Calculations on K2ReI4Cl2 in I4/mmm with SevenNet-0 (machine-learned potential) (remark: doubtful: the cell and its end members may not have kept one structure) yield an enthalpy of mixing ΔH_mix from the Fm-3m end members K₂ReI₆ and K₂ReCl₆ of 7.529 meV/atom.